Simulation summary

We ran r²SCAN+U on Be₄MnO₅ (space group Cmc2₁) and found that its rigidity modulus is 121 GPa and its Young modulus is 302 GPa. When ordered AgGa₀.₅Al₀.₅S₂ (space group I-4) is calculated with G0W0 from r²SCAN, the calculated smallest vertical QP gap minus fundamental QP gap (G₀W₀ without e–h interaction) is 0.00 eV. We ran r²SCAN on K₆MgSi₈ (space group Pa-3) and found that its density is 1.59 g/cm^3, its decomposition energy (negative if stable) is 30 meV per atom and its energy of cohesion is 3.05 eV per atom. We ran r²SCAN on ScAl₃O₆ (space group Pna2₁) and found that its magnetic moment per atom is 0.00 μ_B/atom. When dihafnium silicide (space group Fddd) is calculated with r²SCAN, the mean atomic volume is 18.6 Å³ per atom. We ran r²SCAN on Ni₂C (space group R-3m) and found that its mean atomic volume is 10.4 Å³ per atom. When Ba2V3(PF6)F18 (space group R3m) is calculated with HSE06, the mean atomic volume is 15.8 Å³ per atom. We ran r²SCAN on Sn₅Si (space group P1) and found that its magnetic moment per atom is 0.00 μ_B/atom. When Zr₂Zn₂Sn (space group Cm) is calculated with r²SCAN, the formation energy is -0.43 eV per atom. We ran r²SCAN on Ti₄C (space group R-3m) (NSP calculation) and found that its mean atomic volume is 14.9 Å³ per atom. When Ba3LaCuAs4 (space group Pc) is calculated with r²SCAN, the formation energy is -1.24 eV per atom. We ran r²SCAN on a (10-10)-oriented surface of Nb₂W₃Mo₄ (space group P-3m1) and found that its specific surface energy is 3.32 J m-2. When Y₂Si (space group Pnma) is calculated with r²SCAN, the density is 4.46 g/cm^3, the decomposition energy (negative if stable) is 55 meV per atom, the energy of cohesion is 4.94 eV per atom and the DOS at EF is 0.37 per eV per atom. When Ir₂SiO₆ (space group P4₂22) is calculated with r²SCAN (remark: the magnetic order is undecided), the maximum magnetic moment on an individual atom is 0.16 Bohr magnetons, the magnetisation μ0M is 0.03 T, the absolute value of the spin polarization at EF is 13 % and the min(E_non-FM) − EFM is 1 meV per magnetic atom. We ran r²SCAN on Li₂ZnS₂ (space group P-4m2) (NSP calculation) and found that its mean atomic volume is 16.9 Å³ per atom. We ran a photovoltaic cell's simulation (drift-diffusion, with HSE06's gap and AMSET on r²SCAN's bands) on Rb₅K₄Pt₂C₄I₅ (space group C2) and found that its η_cell under solar irradiation is 14.2 %, its J–V curve fill factor under solar irradiation is 74 %, its short-circuit current density Jsc normalized to solar irradiance is 304 mA/W and its open-circuit photovoltage under sunlight is 0.63 V.